DFT results

β-Si3N4, carbon replacing nitrogen / r²SCAN, against HSE06's band edges / depth of the donor charge transition level from the CBM: 4.83 eV / depth of the defect's deepest level from the nearer band edge: 2.64 eV / defect acceptor level above the valence band edge: 2.64 eV / classical barrier for nonradiative carrier capture: 1.65 eV / photon energy at the acceptor emission maximum: 2.32 eV
Ba2Ga3Ge (P-6m2, hexagonal), neutral gallium vacancy / r²SCAN+rVV10 / change in net magnetic moment per vacancy: 0.00 μB
perovskite CaRhO3 (Pnma, orthorhombic), neutral oxygen vacancy / r2SCAN meta-GGA / change in net magnetic moment per vacancy: -0.07 μB
Th2Co2Tl(201) surface (P4/mbm, tetragonal) / r2SCAN meta-GGA (remark: on (201), N next to Co and Th, H to Co) / Ea(NH3* dissociation, r2SCAN): 0.67 eV / transition-state energy ETS for dissociative adsorption of NH3 (r²SCAN): -0.149 eV
Ba2CuO2I (P2_1/m, monoclinic) / r2SCAN meta-GGA / K0: 31 GPa
Er2SnI2 (R-3m, rhombohedral) / HSE06+D3 (remark: 4f levels left out) / theoretical min. direct gap: 0.84 eV / theoretical electronic band gap Eg with SOC included: 0.07 eV
CsW2O6 (Fd-3m) / r2SCAN meta-GGA / cell volume per atom: 15.3 Å³/atom
half-Heusler ZrPdSn(310) surface / r2SCAN meta-GGA / surface energy σ: 1.85 J m-2
Ti5RuNb18O36 (P1, triclinic) / r²SCAN+U / formation energy: -2.72 eV atom⁻¹
Sr16CoSc7W8O48 (P1) / r²SCAN+U / largest local moment: 2.58 μB / saturation magnetization: 0.02 T
CaIn (I4/mmm, tetragonal) / r2SCAN meta-GGA / cell volume per atom: 28.2 Å³/atom
Cu2Al2Te3S (C2), (110) surface / r2SCAN meta-GGA / surface energy σ: 0.39 J m-2
Nb4CrSi3 (I4/mcm, tetragonal) / r2SCAN meta-GGA / K0: 188 GPa
Y3AlO6 (R-3, rhombohedral) / HSE06 hybrid DFT / cell volume per atom: 13.0 Å³/atom
Pr5Ge2Te2 (Cmce, orthorhombic) / r²SCAN+rVV10 (remark: 4f moments left out) / magnetic moment per atom: 0.00 Bohr magnetons per atom
NbNiAs (Pnma) / r2SCAN meta-GGA / K0: 201 GPa
NbP (I4_1md, tetragonal) / r2SCAN meta-GGA / cell volume per atom: 16.0 Å³/atom
Y3Hf5N8 (R-3m, rhombohedral) / r2SCAN meta-GGA / crystallographic density Dx: 10.54 g/cm3 / energy relative to competing phases: 26 meV per atom / cohesive energy (E_coh): 7.13 eV atom⁻¹ / DOS at the Fermi level: 0.21 per eV per atom
Ca3AsN (Pnma) / r2SCAN meta-GGA / K0: 65 GPa
Nb48BeSi15 (P1) / r2SCAN meta-GGA / magnetic moment per atom: 0.00 Bohr magnetons per atom
Ca16VSi7O32 (P1, triclinic) / HSE06 hybrid DFT / theoretical energy gap: 3.03 eV
Gd2InGe2 (P4/mbm) / r2SCAN meta-GGA / shear modulus: 38 GPa / elastic modulus (E): 96 GPa
Sr3WO6(3-1-21) surface (R-3, rhombohedral) / r²SCAN+rVV10 / surface energy σ: 1.13 J m-2
KLaSiS4 (P2_1, monoclinic) / r2SCAN meta-GGA / formation energy: -1.71 eV atom⁻¹